Calculations on Ta at the Σ3(111)[1-10] symmetric tilt CTB of fcc Cu (1.51 solute atoms per nm²) with RPBE (remark: the same calculation in r2SCAN missed its lab check; the solute's site lies off the boundary plane) yield an impurity segregation energy at its preferred segregation site, relative to its preferred site in bulk copper (negative if bound) of -0.02 eV.